DFT results

| compound | symmetry | case | method | remark | result |
|---|---|---|---|---|---|
| orthorhombic NaW$_2$O$_5$(AsO$_4$) | P2$_1$2$_1$2$_1$ | W self-interstitial | r2SCAN with HSE06 band edges | further charges may be stable | unpaired electrons (charge +6) 0.00; unpaired electrons (charge +5) 1 |
| rhombohedral MgB$_9$N | R$\bar{3}$m | substitutional Si on the N site | r2SCAN with HSE06 band edges | further charges may be stable | unpaired electrons (charge +1) 0.00; unpaired electrons (charge 0) 1; unpaired electrons (charge -1) 0.00 |
| GaNbO4 | C2/m | Si on Ga's site | r2SCAN with HSE06 band edges | further charges may be stable | unpaired electrons (charge +1) 0.00; unpaired electrons (charge 0) 1 |
| monoclinic LaCuSe$_2$ | P2$_1$/c | interstitial H atom | r2SCAN with HSE06 band edges | - | unpaired electrons (charge +1) 0.00; unpaired electrons (charge 0) 1; unpaired electrons (charge -1) 0.00 |
| hexagonal BaZn(BO$_3$)F | P$\bar{6}$ | substitutional Li on the Zn site | r2SCAN with HSE06 band edges | further charges may be stable | unpaired electrons (charge 0) 1; unpaired electrons (charge -1) 0.00 |
| WO2Cl2 | Pmc21 | Se on Cl's site | r2SCAN+rVV10 with HSE06 band edges | further charges may be stable | unpaired electrons (charge +3) 0.00; unpaired electrons (charge +2) 1; unpaired electrons (charge +1) 0.00; unpaired electrons (charge 0) 1; unpaired electrons (charge -1) 0.00 |
| orthorhombic Ag$_2$SnTeS$_2$ | Imm2 | Te monovacancy | r2SCAN+rVV10 with HSE06 band edges | - | unpaired electrons (charge 0) 0.00; unpaired electrons (charge -1) 1 |
| monoclinic CdC$_4$N$_2$H$_4$Cl$_2$ | C2/m | H monovacancy | r2SCAN+rVV10 with HSE06 band edges | - | unpaired electrons (charge +1) 0.00; unpaired electrons (charge 0) 1; unpaired electrons (charge -1) 0.00 |
| monoclinic CdZnTe$_2$ | Cm | substitutional Mn on the Zn site, site at 0.49 0 0.49, multiplicity 2, Wyckoff letter a | r2SCAN+rVV10 with HSE06 band edges | Its formation energy is below zero at every Fermi level, so either the crystal takes up this defect in bulk, or a competing phase that would limit it isn't listed | unpaired electrons (charge 0) 5 |
| trigonal GeSiO$_4$ | P3$_1$21 | substitutional N on the O site, 6c lattice site at (0.13, 0.72, 0.79) in reduced coordinates | r2SCAN with HSE06 band edges | - | unpaired electrons (charge +1) 2; unpaired electrons (charge 0) 1; unpaired electrons (charge -1) 0.00 |
| Zn2SnSiP4 | I-4 | Sn on Zn's site, site 2a at 0 0 0 | r2SCAN with HSE06 band edges | - | unpaired electrons (charge +2) 0.00; unpaired electrons (charge +1) 1; unpaired electrons (charge 0) 0.00 |
| perovskite LaTmO$_3$ | - | substitutional Ce on the La site | r2SCAN with HSE06 band edges | - | unpaired electrons (charge +1) 0.00; unpaired electrons (charge 0) 1; unpaired electrons (charge -1) 2 |